First-principles data

LaCu2Sb2Se2O4 (space group Fmmm), Cd substituting for Cu, 1 in 6 / rVV10 (remark: doubtful: it relaxed to a cell whose proportions differ from the given one's by over 8%) / energy of substitution -0.3 eV
tetragonal Hf1 Pd1 Zr2 (space group P4/mmm), point defect Cu_{Pd}, substitution level 1/8 / hybrid DFT (HSE06) (remark: doubtful: it includes the strain energy of another functional's geometry) / energy of substitution 1.2 eV
Ca3Pt7Zn2 (space group C2/m), Ag substituting for Zn, 1 in 6 / hybrid DFT (HSE06) (remark: doubtful: it includes the strain energy of another functional's geometry) / energy of substitution 1.4 eV
orthorhombic Cd1 P1 Sb1 Sn1 (space group I2_12_12_1), vanadium replacing Sn, substitution level 1/8 / DFT (PBEsol) / energy of substitution 0.9 eV